Simulation summary

compound  space group  case  functional  remark  result  observed
YLu3S8  P1  -  r²SCAN+rVV10  -  volume 21.7 Å³/atom  -
Na2TlPSe4  I-42m  -  DFT-LDA  -  calculated smallest direct gap 1.764 eV  -
AuClRb2  Cmcm  +1.2% uniaxial strain along [010]  GGA-PBEsol  -  volume 35.7 Å³/atom  -
CGe3HfPbSi2  Cm  -  GGA-PBEsol  -  bulk modulus 69 GPa  -
ordered AlAs0.8Sb0.2  I-4  -0.8% uniaxial strain along [001]  DD-RSH-CAM  -  calculated band gap 1.93 eV  -
ilmenite-type MnNiO3  R-3  -1% biaxial strain in the (0001) plane  HSE  without LO-TO splitting  highest zone-center phonon 709 cm-1  -
F3KLi2  I4/mmm  -  MS1  -  hole mass (harmonic mean over directions) 2.153 m_e  -
ordered Mg0.5Zn0.5Se0.25Te0.75  Cm  -  MACE-MPA-0 (machine-learned potential)  -  shear modulus (Hill average) 16.96 GPa; Young's modulus (Hill average) 44.85 GPa; Poisson's ratio (Hill average) 0.322; longitudinal speed of sound in a polycrystal 3.838 km/s; transverse speed of sound in a polycrystal 1.967 km/s; elastic Debye temperature 210.3 K  -
HgS2Sn  R-3m  -  PET-OMat-S (machine-learned potential)  -  lowest optical phonon at the zone centre (negative if imaginary) -66.32 cm⁻¹  -
B2 TiCu  Pm-3m  on the lattice of TiRu  GGA-PBEsol  -  density of states within about 0.2 eV of the Fermi level 1.876 states/eV per atom; mean Fermi velocity 1.977 10⁵ m/s; largest spin moment on one atom 0.000 μB; spin polarisation near the Fermi level 2.68 %  -
TiMoSSe3  P3m1  +1.6% biaxial strain in the (0001) plane  r²SCAN+D3(BJ)  -  density of states within about 0.2 eV of the Fermi level 0.370 states/eV per atom; energy relative to the unstrained cell 6.715 meV/atom; mean in-plane stress, positive in tension 3.172 GPa  -
AlGaNP  Pmn2_1  -  r²SCAN  -  elastic Debye temperature 552.6 K  -
FPdSe2  C222_1  +1% uniaxial strain along [100]  PBEsol+DMFT  -  calculated band gap 0.00 eV  -
CoEuFeP2  I-4m2  -  rMS-RPBEl  -  volume 15.2 Å³/atom  -
BInNP  R3m  at 15 GPa  HSE  -  calculated band gap 1.16 eV  -
Ag2GeMoN4  I-4  on the lattice of Na2GeMoN4  GGA-PBEsol  without LO-TO splitting  highest zone-center phonon 884 cm-1  -
Sr2CdH6  Fm-3m  -  DFT-LDA  -  electron effective mass 0.43 m_e  -
HfOSc2Ta  P4/mmm  -  r²SCAN  -  density 8.983 g/cm³; mean distance to the nearest neighbour 2.376 Å; lattice constant a 4.356 Å; mean distance from the Ta site to its 12 nearest neighbours 3.122 Å  -
BiGaIn3P3  Pmm2  -  GGA-PBEsol  -  density of states within about 0.2 eV of the Fermi level 0.066 states/eV per atom; shear modulus (Hill average) 25.70 GPa; Young's modulus (Hill average) 67.17 GPa; Poisson's ratio (Hill average) 0.307; longitudinal speed of sound in a polycrystal 4.053 km/s; transverse speed of sound in a polycrystal 2.139 km/s  -
Al2GaZr  I4/mmm  -  HSEsol  -  volume 17.1 Å³/atom  -
ordered Sn0.125Ge0.125Si0.75  P-42m  -1.2% biaxial strain in the (001) plane  r²SCAN  without LO-TO splitting  highest zone-center phonon 483 cm-1  -
Mg3HgO4  Pmm2  -  PET-OMat-S (machine-learned potential)  -  bulk modulus 112 GPa  -
HfPtS6Zr  Cm  -  HSE  doubtful: it includes the strain energy of another functional's geometry  formation energy -1.26 eV/atom  -
CaNiSn3  I4mm  -  HSE  -  calculated band gap 0.00 eV  -
AlPd2Ta  Cmmm  -  DFT-LDA  -  density of states within about 0.4 eV of the Fermi level 0.599 states/eV per atom  -
Au2CaSi  R-3m  -  optB86b-vdW  -  density of states within about 0.2 eV of the Fermi level 0.402 states/eV per atom; mean Fermi velocity 7.944 10⁵ m/s  -
ordered GaP0.5As0.5  P3m1  -  r²SCAN  -  volume 21.5 Å³/atom  -
1T-PdSe2  -  -  r²SCAN  -  lattice constant a 3.762 Å; lattice constant c 5.020 Å; density 7.133 g/cm³; mean distance to the nearest neighbour 2.527 Å; mean distance from Se to its 3 nearest neighbours 2.527 Å  PdSe2 (distorted pyrite-type orthorhombic, Pbca): density 6.77 g/cm³
ordered Hf0.5Zr0.5Ni2Al  P-6m2  -  r²SCAN+rVV10  -  formation energy -0.64 eV/atom  -
MgNa2S4Zr  P2/m  on the lattice of Na2MgZrSe4  GGA-PBEsol  without LO-TO splitting  highest zone-center phonon 297 cm-1  -
Cu2MnSe4Si  I-42m  +0.8% biaxial strain in the (001) plane  M06-SX  -  calculated band gap 2.06 eV  -
In2N4SnZn  I-4  -  MS2  -  calculated band gap 0.00 eV  -